Computed values

[r2SCAN+rVV10] cubic Ca₄LiB₃N₆ in Im3̄m, no. 229: formation enthalpy = -1.39 eV atom⁻¹
[r²SCAN] tetragonal NaKCsBP₂ in P4/nmm, no. 129: formation enthalpy = -0.52 eV atom⁻¹
[r2SCAN+rVV10] trigonal ordered AlSb₀.₅As₀.₅ in P3m1, no. 156: formation enthalpy = -0.37 eV atom⁻¹
[r²SCAN] HgIn3Ge3SbO14 in R-3m: formation enthalpy = -1.64 eV atom⁻¹
[r2SCANh] delafossite LaCuO2 in R-3m: formation enthalpy = -2.54 eV atom⁻¹
[r²SCAN] tetragonal Ta₅Ge₃ in P4mm, no. 99: formation enthalpy = -0.19 eV atom⁻¹
[r²SCAN] double perovskite cesium sodium scandium chloride: formation enthalpy = -2.41 eV atom⁻¹
[r²SCAN] monoclinic AlLaCaGeO₆ in Pc, no. 7: formation enthalpy = -3.05 eV atom⁻¹